Computed values

r2SCAN+rVV10//rev-vdW-DF2 gives the surface step Al(CH$_{3}$)$_{2}$Cl(ads) → Al(CH$_{3}$)Cl(ads) + CH$_{3}$(ads) on Al/Ni-terminated NiAl(110) with a preadsorbed iPr-amd coverage of 1.2 nm⁻² (1.64 nm² cell, iPr-amd: N,N'-diisopropylacetamidinate) (remark: the same calculation in rev-vdW-DF2 missed its lab check on clean surfaces' barriers; the barrier may be too high, as the path starts above the reactants' lowest state; the saddle has no imaginary mode on a rigid slab) a reaction barrier measured from the adsorbed reactant of 0.35 eV and a saddle-point energy with respect to the gaseous reactant of -0.83 eV.

DFT (PBEsol) gives interstitial Mo diffusion in zirconium silicate [#141] (path: the lowest for long-range travel along one line, charge +2) (remark: the supercell may bias an open shell's anisotropy; not checked against measurements) a dE_m/dε for in-plane biaxial strain, (001) plane (ε > 0 in tension) of -120 meV/%, a lower limit over orientations of the slope of hopping barrier versus tensile strain, uniaxial loading along [100] of -69 meV/% and a maximum strain derivative of the migration barrier over orientations, uniaxial stress along [100] (tensile strain positive) of -45 meV/%.